Computed values

Compound; System; Theory; Remark; Change in transition-state energy from the clean surface, with both energies relative to the gas [eV]
SiH3N(CH3)2* → SiH2N(CH3)2* + H* on Si-terminated CoSi2(111) with 3.4 EtCp nm⁻² preadsorbed; 1.49 nm² cell; rev-vdW-DF2; "this method missed its lab check on clean surfaces' barriers; the layer has a lower arrangement that the search missed; the barrier may be too high, as the path starts above the reactants' lowest state; the clean surface was searched harder than the layer; it binds differently on the clean surface; the clean surface's cell may differ in width; the clean surface's value is doubtful"; 1.95